Formula & Space group & System & Theory & Remark & Result \\
\hline
InGe$_{2}$As & I-42d, no. 122 & - & DFT (r2SCAN) & - & E$_{form}$ 0.03 eV per atom \\
lanthanum neodymium aluminum oxide LaNdAl$_{2}$O$_{6}$ & I-42m, no. 121 & - & DFT (r2SCAN) & 4f moments left out & magnetic moment per atom 0.00 μB/atom \\
sodium copper titanium telluride NaCu$_{2}$TiTe$_{3}$ & R3m, no. 160 & - & DFT (r2SCAN) & - & mass per unit volume 5.80 g/cc; decomposition energy ΔE$_{d}$ (compound minus competing phases) 124 meV per atom; cohesive energy (E$_{coh}$) 3.42 eV per atom; total DOS at the Fermi energy 0.21 per eV per atom \\
Zn$_{3}$TeSe$_{2}$ & P3m1, no. 156 & - & r2SCAN+rVV10 & - & mass per unit volume 5.49 g/cc; cohesive energy (E$_{coh}$) 2.86 eV per atom \\
lithium silver fluoride LiAg$_{2}$F$_{6}$ & Pc, no. 7 & - & DFT (r2SCAN) & - & V/N 12.9 Å^3/atom \\
CdIn$_{4}$As$_{4}$Te & I-4, no. 82 & - & r2SCAN+rVV10 & - & V/N 29.4 Å^3/atom \\
barium nickel oxide Ba$_{2}$Ni$_{2}$O$_{5}$ & R-3m, no. 166 & - & hybrid DFT (HSE06) & - & largest atom-resolved magnetic moment 1.84 Bohr magnetons; spontaneous magnetization 0.00 T; energy advantage of parallel spin alignment over the best alternative arrangement -294 meV per magnetic atom \\
barium manganese iron sulfide BaMnFeS$_{4}$ & C2/m, no. 12 & - & DFT (r2SCAN) & - & E$_{form}$ -0.97 eV per atom \\
copper zinc gallium sulfide CuZnGaS$_{3}$ & C222, no. 21 & (021) face & DFT (r2SCAN) & - & γ$_{surf}$ 0.59 J m⁻² \\
V5CrGa3N3 & P3m1 & - & r2SCAN+DMFT at 600 K & - & proportion of states on the magnetic ions at the poorer edge of the DMFT band gap, defined as 0 if the gap is absent or set by a broad band 0.00 % \\
BO & Pnnm & - & r2SCAN+rVV10 & - & shear elastic modulus 37 GPa; Young's modulus 93 GPa \\
indium molybdenum oxide InMoO$_{3}$ & P-1, no. 2 & - & DFT (r2SCAN) & - & E$_{form}$ -1.74 eV per atom \\
magnesium aluminum oxide Mg$_{2}$Al$_{2}$O$_{5}$ & P-1, no. 2 & - & DFT (r2SCAN) & - & calculated bandgap 5.54 eV \\
palladium hafnium oxide PdHfO$_{4}$ & Pca2$_{1}$, no. 29 & - & DFT (r2SCAN) & - & E$_{form}$ -2.09 eV per atom \\
manganese hafnium telluride MnHf$_{3}$Te$_{4}$ & P-3m1, no. 164 & - & r2SCAN+rVV10 & the magnetic order is undecided & largest atom-resolved magnetic moment 4.09 Bohr magnetons; spontaneous magnetization 0.00 T; absolute spin polarisation at the Fermi level 0.00 %; energy advantage of parallel spin alignment over the best alternative arrangement 0.0 meV per magnetic atom \\
Ag3CoF6 & R-3m & - & DFT (r2SCAN) & - & E$_{form}$ -1.59 eV per atom \\